Simulation summary

2H-AlN, ruthenium-on-aluminum substitution (RuAl), charge 0, spin 1/2, about C1 symmetry, nucleus: Al with 4 N at 1.88 to 1.90 Å, 3.13 Å from the atom with the most spin; r2SCAN on HSE06 geometries (remark: the isotropic part lacks core polarization); isotropic ²⁷Al HFCC: 8.73 MHz; ²⁷Al anisotropic hyperfine constant b (A∥ = a + 2b): 0.81 MHz